Simulation summary

[r²SCAN] Rh5Sb (Cmmm): shear modulus G = 101 GPa, Young's modulus of elasticity = 266 GPa, ν = 0.32, volumetric mass density = 12 g/cc, modulus of hydrostatic compression = 243 GPa, universal anisotropy = 0.37
[r²SCAN+U] MnIn2TiO6 (R3): electron mass m* in the basal (ab) plane = 0.34 m_0, effective mass of electrons along the crystallographic c axis = 0.50 m_0